DFT results

AM05 run on CrB-type scandium monosilicide finished: density of states within about 0.2 eV of the Fermi energy = 0.521 states/eV per atom, avg. Fermi velocity v_F = 4.237 10⁵ m/s
BEEF-vdW run on Mg-Ag-Zn-Hg compound Mg₂AgZn₂Hg in C2/m, no. 12, under biaxial strain of +2.25% in the (001) plane, other dimensions fixed finished: density of states within about 0.2 eV of the Fermi energy = 0.315 states/eV per atom, mean in-plane stress (negative in compression) = 2.721 GPa
WC run on Ta-Rh-Au compound TaRhAu₂ in P4/mmm, no. 123 finished: density of states within about 0.2 eV of the Fermi energy = 1.213 states/eV per atom, avg. Fermi velocity v_F = 2.539 10⁵ m/s
r²SCAN+SOC run on Ti₂RhN (titanium rhodium nitride) in R3̄m, no. 166 finished: density of states within about 0.2 eV of the Fermi energy = 0.770 states/eV per atom, avg. Fermi velocity v_F = 3.119 10⁵ m/s
DFT (PBEsol) run on Ta-Rh-Ir compound TaRhIr₂ in P4/mmm, no. 123 finished: density of states within about 0.2 eV of the Fermi energy = 0.392 states/eV per atom, avg. Fermi velocity v_F = 6.096 10⁵ m/s, Voigt–Reuss–Hill shear modulus = 207.6 GPa, VRH Young's modulus = 516.3 GPa, c11 = 546.0 GPa, c12 = 217.8 GPa
vdW-DF-cx run on Ti₃MoSi₂ (titanium molybdenum silicide) in P3̄m1, no. 164 finished: density of states within about 0.2 eV of the Fermi energy = 0.744 states/eV per atom
DFT (PBEsol) run on SnCSi in P3̄m1, no. 164 finished: density of states within about 0.2 eV of the Fermi energy = 0.137 states/eV per atom, Voigt–Reuss–Hill shear modulus = 60.58 GPa, VRH Young's modulus = 152.7 GPa, c11 = 196.8 GPa, c12 = 65.90 GPa, c13 = 48.26 GPa
hybrid DFT (HSE06) run on Mg-Y-Zn-Ga compound MgYZn₂Ga in I4̄m2, no. 119 finished: density of states within about 0.2 eV of the Fermi energy = 0.409 states/eV per atom
MS-PBEl run on Ti-Cu-Al compound TiCu₃Al₄ in P4/mmm, no. 123 finished: density of states within about 0.2 eV of the Fermi energy = 0.463 states/eV per atom
hybrid DFT (HSE06) run on Lu-Au-Zn compound Lu₂AuZn in Pm, no. 6, using the Y₂AuZn cell parameters finished: density of states within about 0.2 eV of the Fermi energy = 0.438 states/eV per atom, avg. Fermi velocity v_F = 4.307 10⁵ m/s
DFT (PBEsol) run on Ti-Ta-Al compound Ti₂TaAl₃ in Cmmm, no. 65 finished: density of states within about 0.2 eV of the Fermi energy = 0.666 states/eV per atom, Voigt–Reuss–Hill shear modulus = 78.29 GPa, VRH Young's modulus = 196.8 GPa, direction-averaged ω_p = 4.891 eV, ρ_0λ averaged over transport directions = 10.36 10⁻¹⁶ Ω m², ν (Hill average) = 0.257
WC run on Ti-Pt-Au compound TiPtAu₂ in Cmcm, no. 63 finished: density of states within about 0.2 eV of the Fermi energy = 0.744 states/eV per atom
DFT (r2SCAN) run on D0a TiCu₃, uniaxially strained by -3% along [010], zero transverse strain finished: density of states within about 0.2 eV of the Fermi energy = 0.613 states/eV per atom, strain energy E_s = 8.687 meV atom⁻¹, uniaxial stress (tension positive) = -7.730 GPa
MS-PBEl run on ReWSe₂Te₂ in P3m1, no. 156 finished: density of states within about 0.2 eV of the Fermi energy = 0.524 states/eV per atom, spin polarisation of the electronic states near the Fermi level = 34.42 %, maximum spin magnetic moment on a single atom = 0.601 μB
r²SCAN+rVV10 run on PbSi₂Ge₃ in Imm2, no. 44 finished: density of states within about 0.2 eV of the Fermi energy = 0.037 states/eV per atom
BLYP run on Zr2Ga in I4/mmm finished: density of states within about 0.2 eV of the Fermi energy = 0.948 states/eV per atom, avg. Fermi velocity v_F = 3.541 10⁵ m/s
AM05 run on Ca-Pt-Ag compound Ca₆PtAg in Amm2, no. 38 finished: density of states within about 0.2 eV of the Fermi energy = 0.782 states/eV per atom
DFT (LDA) run on Sr-Au compound SrAu₂ in Fd3̄m, no. 227, using the SrPd₂ cell parameters finished: density of states within about 0.2 eV of the Fermi energy = 0.511 states/eV per atom
hybrid DFT (HSE06) run on Zr-Ir-Au-In compound ZrIrAuIn in F4̄3m, no. 216 finished: density of states within about 0.2 eV of the Fermi energy = 0.500 states/eV per atom, avg. Fermi velocity v_F = 5.901 10⁵ m/s
HISS+SOC run on Ta₆CN₂ in P3̄1m, no. 162 finished: density of states within about 0.2 eV of the Fermi energy = 0.249 states/eV per atom
DFT (r2SCAN) run on Cu-Pd-Sn compound CuPd₂Sn in Fm3̄m, no. 225 finished: density of states within about 0.2 eV of the Fermi energy = 0.367 states/eV per atom, avg. Fermi velocity v_F = 9.619 10⁵ m/s
DFT (LDA) run on LaPtAsO in P4/nmm finished: density of states within about 0.2 eV of the Fermi energy = 0.407 states/eV per atom
r²SCAN-L run on LuPtGe₃ (lutetium platinum germanide) in I4mm, no. 107 finished: density of states within about 0.2 eV of the Fermi energy = 0.295 states/eV per atom
hybrid DFT (HSE06) run on LiCu₆Ge (lithium copper germanide) in P6̄m2, no. 187 finished: density of states within about 0.2 eV of the Fermi energy = 0.211 states/eV per atom
BLYP run on Co-Pd-Sn compound Co₂PdSn₄ in R3̄m, no. 166 finished: density of states within about 0.2 eV of the Fermi energy = 0.737 states/eV per atom
PBEsol+SOC run on CeIrCoO₆ (cerium iridium cobalt oxide) in P312, no. 149 (remark: doubtful) finished: density of states within about 0.2 eV of the Fermi energy = 0.796 states/eV per atom, maximum spin magnetic moment on a single atom = 0.331 μB, largest single-atom μ_orb (magnitude) = 0.084 μB
hybrid DFT (HSE06) run on Ru-Al compound Ru₇Al₂ in P3̄m1, no. 164, using the Fe₇Al₂ cell parameters finished: density of states within about 0.2 eV of the Fermi energy = 0.375 states/eV per atom, spin polarisation of the electronic states near the Fermi level = 16.15 %, maximum spin magnetic moment on a single atom = 1.957 μB
DFT (PBEsol) run on Ba₂CaNbO₆ (barium calcium niobium oxide) in C2/m, no. 12 finished: density of states within about 0.2 eV of the Fermi energy = 0.959 states/eV per atom
r²SCAN-L run on Pd₂B (palladium boride) in Pnnm, no. 58 finished: density of states within about 0.2 eV of the Fermi energy = 0.281 states/eV per atom
HSE12s run on V₄SnN₂O in P6̄m2, no. 187 finished: density of states within about 0.2 eV of the Fermi energy = 0.569 states/eV per atom
BEEF-vdW run on NbWC in P3m1 finished: density of states within about 0.2 eV of the Fermi energy = 0.375 states/eV per atom, avg. Fermi velocity v_F = 6.150 10⁵ m/s, direction-averaged ω_p = 5.547 eV, ab-plane unscreened plasma frequency = 5.332 eV, intraband plasma frequency ω_p (E ∥ c) = 5.953 eV, ρ_0λ averaged over transport directions = 10.73 10⁻¹⁶ Ω m²
vdW-DF-cx run on Fe-Co-Sn compound Fe₂Co₃Sn in P3̄m1, no. 164 finished: density of states within about 0.2 eV of the Fermi energy = 1.256 states/eV per atom, spin polarisation of the electronic states near the Fermi level = -70.59 %, maximum spin magnetic moment on a single atom = 2.826 μB